DFT results

silicon-rich amorphous SiN:H containing 13 at.% hydrogen (modeled as Si₅₂N₅₆H₁₆), reaction Si-Si + H2 → Si-H + H-Si of one molecule with one Si-Si bond, at one 2.43 Å bond picked as typical, with the attacked Si bonded to 1 H, 2 N and 1 Si, and the leaving Si to 3 N and 1 Si at angles of 91°, 98° and 145° to the bond, in the product | r2SCAN+rVV10 (remark: the glass is a bond-switching model) | d(Si_attacked–Si_leaving) 3.34 angstrom | separation between the Si under attack and the incoming molecule's attacking H 1.45 angstrom | interatomic distance between the reacting molecule's attacking H and the migrating H 1.72 angstrom | Si···H distance (leaving atom to transferred atom) 1.46 angstrom